ZnTe (space group P6_3/mmc) was studied in PET-OMAD-S (machine-learned potential), where its E − EWZ equals 257.3 meV atom⁻¹.

CdSe (space group P63/mmc) was studied in revTPSS, where its E − EWZ equals 78.22 meV atom⁻¹.

BeO (space group P4_2/mnm) was studied in DFT-PBE, where its E − EWZ equals 11.52 meV atom⁻¹.

Within DFT (r2SCAN), B1 CdS (remark: doubtful: it includes the strain energy of another functional's geometry) is found to have an E − EWZ of 86.69 meV atom⁻¹.

Within DFT (LDA), BN (space group F-43m) is found to have an E − EWZ of -17.83 meV atom⁻¹.

rock-salt ZnO was studied in DFT (LDA) (remark: doubtful: it includes the strain energy of another functional's geometry), where its E − EWZ equals 108.1 meV atom⁻¹.

Within GFN1-xTB (tight binding), 3C-SiC is found to have an E − EWZ of -40.90 meV atom⁻¹.